DFT results

- bare a-Al₂O₃, surface Al atom (bonded to 5 O; 2.4 Å below the adsorbate-free surface's top heavy atom) beside intact adsorbed ZnEt2, coverage = 0.90/nm2: r2SCAN+rVV10 (remark: one small patch, and a learned potential made the glass; at best metastable, as a reacted form is lower; a bond of the surface opens) shortest bond length Al-O 1.80 Å, longest bond length Al-O 2.12 Å